Simulation summary

| formula | space group | method | result |
|---|---|---|---|
| RbAgPuS<sub>3</sub> | Cmcm | r2SCAN+rVV10 | principal EFG component V<sub>zz</sub> at the Rb site 2.49 ×10²¹ V/m²; quadrupole asymmetry parameter for rubidium 0.06; magnitude of the Rb quadrupole coupling constant 8.04 MHz; highest nuclear quadrupole resonance frequency of rubidium 4.02 MHz; principal EFG component V<sub>zz</sub> at the Ag site -4.51 ×10²¹ V/m²; quadrupole asymmetry parameter for silver 0.17 |
| Zn(H2PO4)2·2H2O | P21/c | r2SCAN+rVV10 | elastic shear modulus 25.8 GPa; Young's modulus (Y) 66.7 GPa; Poisson's ratio ν 0.29; crystal density 2.68 g/cm^3; B 48.6 GPa; A<sub>U</sub> 0.85 |
| Y<sub>2</sub>AsSe | I4<sub>1</sub>/amd | r2SCAN meta-GGA | elastic shear modulus 53.8 GPa; Young's modulus (Y) 132 GPa; Poisson's ratio ν 0.23; crystal density 5.67 g/cm^3; B 82.3 GPa; A<sub>U</sub> 0.84 |
| BaPaAs2 | R-3m | r2SCAN+rVV10 | computed band gap in the presence of spin-orbit coupling 0.00 eV |
| IrBrCl2 | Cm | r2SCAN+rVV10 shifted to the HSE06 gap | direct absorption edge (α = 1 μm⁻¹) 3.25 eV; computed absorption onset energy minus bandgap 0.19 eV; direct absorption edge (α = 10 μm⁻¹) 3.44 eV; α<sub>dir</sub>(589 nm) 0.00 per μm; ideal solar cell efficiency for a 0.5 μm thick absorber with direct absorption only 2.4 % |
| Ba<sub>3</sub>CaPu<sub>2</sub>O<sub>9</sub> | P321 | r2SCAN+U | ΔE<sub>f</sub> -3.21 eV per atom |
| Sr<sub>4</sub>MgGa | C2/c | r2SCAN meta-GGA | principal EFG component V<sub>zz</sub> at the Mg site -0.67 ×10²¹ V/m²; quadrupole asymmetry parameter for magnesium 0.23; magnitude of the Mg quadrupole coupling constant 3.22 MHz; highest nuclear quadrupole resonance frequency of magnesium 0.957 MHz; principal EFG component V<sub>zz</sub> at the Ga site 9.24 ×10²¹ V/m²; quadrupole asymmetry parameter for gallium 0.33 |
| Hf2Ir5Ge | Pbam | r2SCAN meta-GGA | computed band gap in the presence of spin-orbit coupling 0.00 eV |